First-principles data

Na2NiO3 [C2/m], (10-1) surface, no spin; r2SCAN; surface energy σ 0.77 J/m2
Nb3Zn3C [Fd-3m], (110) surface; r2SCAN; surface energy σ 2.49 J/m2
La8Ir24ZnGa15 [Cmm2], (001) surface; r2SCAN; surface energy σ 1.83 J/m2
Cu7Ag2 [I4/mmm]; r2SCAN; formation energy from the elements 0.06 eV atom⁻¹
Ba2Ti3O8 [C2/m]; r2SCAN; D_calc 4.83 g/cm³; ΔE vs. competing phases 77 meV/atom; cohesive energy (E_coh) 6.45 eV atom⁻¹ [experiment: Ba2Ti3O8 (phase not stated): density = 5.91 g/cm³]
SbSe2 [C2/m]; HSE06; calculated direct band gap 1.29 eV; calculated E_g^SOC 1.14 eV
HfSiS [P4/nmm]; r2SCAN+rVV10; Wulff shape elongation 1; degree of flatness of the equilibrium particle shape 2.54; surface area fraction of the dominant form on the equilibrium crystal shape 53 %; average surface energy of the equilibrium crystal shape 1.106 J/m2; formation energy at a particle size of 5 nm -1.131 eV atom⁻¹; Wulff shape sphericity Ψ 0.80
ThTc2Si2 [I4/mmm], (001) surface, slab: large; r2SCAN; energy of hydrogen adsorption with the regularized-restored SCAN (r²SCAN) functional -0.39 eV; energy of sulfur adsorption with the regularized-restored SCAN (r²SCAN) functional -2.01 eV; r2SCAN-calculated ΔΔE_ads(H − S) 1.62 eV
EuYIn [P63/mmc]; r2SCAN; formation energy from the elements -0.48 eV atom⁻¹
monoclinic Ga2S3 [Cc]; r2SCAN, of the electrons alone, at long wavelengths; RI 2.361; double refraction 0.043 [experiment: size of the birefringence = 0.0239 (β, monoclinic, single crystal)]
CuTlAs [P4/nmm]; r2SCAN+rVV10; modulus of rigidity 10 GPa; Young modulus 28 GPa
Cr4Al [I4/m], (321) surface; r2SCAN; surface energy σ 2.68 J/m2